Computed values

Calculations on Na4NpO5 [I4/m, #87] with HSE06 (remark: doubtful) yield a theoretical widest gap near the Fermi level of 4.010 eV.